Simulation summary

Task: estimate the DFT-r2SCAN result for Ti2PdN (space group #194).
Answer: density of states at the Fermi level 0.78 per eV per atom

Task: estimate the GW (G0W0 from r²SCAN) result for PtP2S6 (space group #5).
Answer: theoretical minimum direct band gap 2.24 eV, Z(VBM) 0.74, Z(CBM) 0.75, theoretical band gap with SOC 1.97 eV and theoretical direct band gap with SOC 2.25 eV